amorphous InGaZnO4, O atom (neighbours Zn at 2.00 Å (which has 4 O), In at 2.10 Å (5 O), Ga at 2.16 Å (5 O), In at 2.19 Å (5 O); 2.13 Å from the defect) at an O vacancy holding one H (charge +1; as H on metal; the missing O was bonded to 1 In, 2 Ga and 1 Zn; nearest metals Ga at 1.8 Å, Zn at 2.1 Å, In at 2.3 Å, Ga at 2.3 Å and Ga at 3.4 Å) / LAK on r2SCAN geometries (remark: such values missed their lab check; a learned potential made the glass) / ¹⁷O quadrupole coupling constant (C_Q): -2.03 MHz / electric field gradient asymmetry parameter: 0.69